[r2SCAN+rVV10] single iridium adatom on suspended monolayer GaS without defects, adatom binding site, substrate supercell of 64 atoms: top filled electronic level, measured from the vacuum level on the side where the atom sits = -5.81 eV, lowest unoccupied molecular orbital (LUMO) energy with respect to the vacuum on the atom's side of the sheet = -4.58 eV
[HSE06+rVV10 on r2SCAN+rVV10 geometries] Ru adatom on a free-standing 1H-MoSe₂ monolayer with a V_Se2 column vacancy (top and bottom Se of the same column missing), adatom binding site, substrate supercell of 79 atoms: top filled electronic level, measured from the vacuum level on the side where the atom sits = -5.40 eV, lowest unoccupied molecular orbital (LUMO) energy with respect to the vacuum on the atom's side of the sheet = -4.05 eV
[HSE06+rVV10 on r2SCAN+rVV10 geometries] one In atom on free-standing monolayer 1T-HfSe2 with one Se vacancy in the upper face, where it lands from above, in a periodic sheet of 47 atoms (remark: the spin state depends on the k-mesh): top filled electronic level, measured from the vacuum level on the side where the atom sits = -4.89 eV, lowest unoccupied molecular orbital (LUMO) energy with respect to the vacuum on the atom's side of the sheet = -4.64 eV
[HSE06+rVV10 on r2SCAN+rVV10 geometries] free-standing pristine monolayer GaSe: absolute HOMO level on the vacuum scale = -6.45 eV, LUMO energy relative to the vacuum level = -3.37 eV
[r2SCAN+rVV10] single lithium adatom on suspended monolayer GaSe without defects, adatom binding site, substrate supercell of 64 atoms (remark: the spin state depends on the k-mesh): top filled electronic level, measured from the vacuum level on the side where the atom sits = -3.21 eV, lowest unoccupied molecular orbital (LUMO) energy with respect to the vacuum on the atom's side of the sheet = -3.04 eV
[r2SCAN+rVV10] single Fe atom on free-standing monolayer 1H-MoS₂ doped with O at both S sites of one column, adatom binding site, substrate supercell of 81 atoms: top filled electronic level, measured from the vacuum level on the side where the atom sits = -4.61 eV, lowest unoccupied molecular orbital (LUMO) energy with respect to the vacuum on the atom's side of the sheet = -4.19 eV
[HSE06+rVV10 on r2SCAN+rVV10 geometries] one Ti atom on suspended single-layer h-BN with a 21.8° tilt GB made of 5-7 rings, N-N bonded, deposited from above, final relaxed position, 96 atoms in the periodic sheet (remark: the cell has a second, opposite boundary): top filled electronic level, measured from the vacuum level on the side where the atom sits = -3.44 eV, lowest unoccupied molecular orbital (LUMO) energy with respect to the vacuum on the atom's side of the sheet = -2.11 eV
[r2SCAN+rVV10] single Y atom on freestanding 1T-SnS₂ monolayer with two S vacancies at nearest sites on opposite faces, adatom binding site, substrate supercell of 46 atoms: top filled electronic level, measured from the vacuum level on the side where the atom sits = -5.44 eV, lowest unoccupied molecular orbital (LUMO) energy with respect to the vacuum on the atom's side of the sheet = -4.90 eV
[HSE06+rVV10 on r2SCAN+rVV10 geometries] lone cesium atom on a free-standing one-layer 1T-PtS₂ membrane with one missing S atom in the top face, deposited from above, final relaxed position, 47 atoms in the periodic sheet: top filled electronic level, measured from the vacuum level on the side where the atom sits = -4.82 eV, lowest unoccupied molecular orbital (LUMO) energy with respect to the vacuum on the atom's side of the sheet = -3.79 eV
[HSE06+rVV10 on r2SCAN+rVV10 geometries] one Ir atom on free-standing pristine monolayer 1H-MoS2, at 2% biaxial tension, where it lands, in a periodic sheet of 81 atoms: top filled electronic level, measured from the vacuum level on the side where the atom sits = -5.85 eV, lowest unoccupied molecular orbital (LUMO) energy with respect to the vacuum on the atom's side of the sheet = -4.89 eV
[HSE06+rVV10 on r2SCAN+rVV10 geometries] one Na atom on a defect-free, freestanding hexagonal SiO₂ bilayer, adatom binding site, substrate supercell of 84 atoms: top filled electronic level, measured from the vacuum level on the side where the atom sits = -2.58 eV, lowest unoccupied molecular orbital (LUMO) energy with respect to the vacuum on the atom's side of the sheet = -2.27 eV
[r2SCAN+rVV10] Ag (single atom) / free-standing 1L h-BN with divacancy, adatom binding site, substrate supercell of 70 atoms: top filled electronic level, measured from the vacuum level on the side where the atom sits = -5.62 eV, lowest unoccupied molecular orbital (LUMO) energy with respect to the vacuum on the atom's side of the sheet = -4.94 eV
[r2SCAN+rVV10] single Bi atom on defective monolayer h-BN (free-standing, 4-atom vacancy: one B and its three first neighbours), adatom binding site, substrate supercell of 68 atoms: top filled electronic level, measured from the vacuum level on the side where the atom sits = -4.69 eV, lowest unoccupied molecular orbital (LUMO) energy with respect to the vacuum on the atom's side of the sheet = -3.31 eV
[r2SCAN+rVV10] one Ca atom on free-standing monolayer 1H-MoS2 with two S vacancies, one in each face and as close as they can be, where it lands, in a periodic sheet of 79 atoms: top filled electronic level, measured from the vacuum level on the side where the atom sits = -4.69 eV, lowest unoccupied molecular orbital (LUMO) energy with respect to the vacuum on the atom's side of the sheet = -3.95 eV
[HSE06+rVV10 on r2SCAN+rVV10 geometries] Ti adatom on free-standing 1H-phase MoS₂ monolayer under 2% biaxial tension with a top-face and a bottom-face S vacancy placed as close as possible, adatom binding site, substrate supercell of 79 atoms: top filled electronic level, measured from the vacuum level on the side where the atom sits = -5.91 eV, lowest unoccupied molecular orbital (LUMO) energy with respect to the vacuum on the atom's side of the sheet = -4.38 eV
[r2SCAN+rVV10] lone antimony adatom on suspended monolayer 1H-MoSe₂ with one oxygen dopant replacing an Se atom of the upper face, deposited from above, final relaxed position, 81 atoms in the periodic sheet: top filled electronic level, measured from the vacuum level on the side where the atom sits = -5.33 eV, lowest unoccupied molecular orbital (LUMO) energy with respect to the vacuum on the atom's side of the sheet = -4.09 eV
[HSE06+rVV10 on r2SCAN+rVV10 geometries] single Al atom on freestanding 1T-HfS₂ monolayer with two S vacancies at nearest sites on opposite faces, adatom binding site, substrate supercell of 46 atoms (remark: the spin state depends on the k-mesh): top filled electronic level, measured from the vacuum level on the side where the atom sits = -5.00 eV, lowest unoccupied molecular orbital (LUMO) energy with respect to the vacuum on the atom's side of the sheet = -4.68 eV
[r2SCAN+rVV10] one Pb atom on substrate-free monolayer 1H-WS₂ with a W-centred vacancy complex that includes all six S neighbours, three from each face, adatom binding site, substrate supercell of 74 atoms: top filled electronic level, measured from the vacuum level on the side where the atom sits = -5.78 eV, lowest unoccupied molecular orbital (LUMO) energy with respect to the vacuum on the atom's side of the sheet = -5.24 eV
[r2SCAN+rVV10] lone rhodium atom on a free-standing one-layer 1T-HfSe₂ membrane with one missing Se atom in the top face, deposited from above, final relaxed position, 47 atoms in the periodic sheet (remark: the spin state depends on the k-mesh): top filled electronic level, measured from the vacuum level on the side where the atom sits = -5.88 eV, lowest unoccupied molecular orbital (LUMO) energy with respect to the vacuum on the atom's side of the sheet = -5.85 eV
[r2SCAN+rVV10] Hf adatom on free-standing 1H-MoSe₂ monolayer with a MoSe_3 vacancy cut from the upper face, one Mo removed with three of its Se neighbours, deposited from above, final relaxed position, 77 atoms in the periodic sheet: top filled electronic level, measured from the vacuum level on the side where the atom sits = -5.52 eV, lowest unoccupied molecular orbital (LUMO) energy with respect to the vacuum on the atom's side of the sheet = -5.15 eV
[HSE06+rVV10 on r2SCAN+rVV10 geometries] Cs adatom on a free-standing 1H-WS₂ monolayer with a V_S2 column vacancy (top and bottom S of the same column missing), adatom binding site, substrate supercell of 79 atoms: top filled electronic level, measured from the vacuum level on the side where the atom sits = -4.31 eV, lowest unoccupied molecular orbital (LUMO) energy with respect to the vacuum on the atom's side of the sheet = -3.40 eV
[r2SCAN+rVV10] one Y adatom on defective free-standing monolayer 1T-PtSe₂ (one Pt vacancy), deposited from above, final relaxed position, 47 atoms in the periodic sheet: top filled electronic level, measured from the vacuum level on the side where the atom sits = -5.49 eV, lowest unoccupied molecular orbital (LUMO) energy with respect to the vacuum on the atom's side of the sheet = -5.00 eV
[HSE06+rVV10 on r2SCAN+rVV10 geometries] single Hf atom on defective monolayer h-BN (free-standing, 4-atom vacancy: one N and its three first neighbours), adatom binding site, substrate supercell of 68 atoms: top filled electronic level, measured from the vacuum level on the side where the atom sits = -6.46 eV, lowest unoccupied molecular orbital (LUMO) energy with respect to the vacuum on the atom's side of the sheet = -5.25 eV
[r2SCAN+rVV10] lone nickel atom on a free-standing one-layer 1T-SnS₂ membrane with one missing S atom in the top face, deposited from above, final relaxed position, 47 atoms in the periodic sheet: top filled electronic level, measured from the vacuum level on the side where the atom sits = -6.17 eV, lowest unoccupied molecular orbital (LUMO) energy with respect to the vacuum on the atom's side of the sheet = -5.15 eV